First-principles data

Formula, Case, Method, Remark, d_min(N–Al) [angstrom], Largest bonded N–Al distance [angstrom], Length of the N-Al bond to the adsorbed species [angstrom]
"(NH2 + H)/AlN(10-10) (one Al-NH2 bond per top Al, one N-H bond per top N)", "surface N atom (bonded to 3 Al, and to Al of the adsorbate; 1.7 Å below the adsorbate-free surface's top heavy atom) beside the adsorbed product of the step N-H* + AlMe2Cl → N-AlMeCl* + CH4, surface concentration Γ = 1.08 nm⁻²", r2SCAN+rVV10, the product may have lower forms, 1.89, 1.91, 1.91